Simulation summary

tetragonal Cu2InSc3 (P4/mmm) was studied in BLYP, where its density of states within about 0.4 eV of the Fermi energy equals 0.882 states/eV per atom. A sheet of Cr2MnO8 was studied in HSE12, where its calculated max. energy gap near E_F equals 3.369 eV, its calculated E_LUMO − E_HOMO equals 3.369 eV and its largest atomic spin magnetic moment equals 2.720 μ_B. C at the N position (next to 4 Sc and 2 Y) in orthorhombic N3Sc2Y (Pmmn) (doped with 2.78% carbon) was studied in optPBE-vdW (remark: doubtful), where its total magnetic moment per cell equals 0.477 μ_B and its largest atomic spin magnetic moment equals 0.086 μ_B. Within PET-MAD-S 1.6 (machine-learned potential), a neutral Au interstitial in MgAu6In (P-6m2) (24-atom cell, from the pure elements) is found to have a formation energy E_f of 2.01 eV.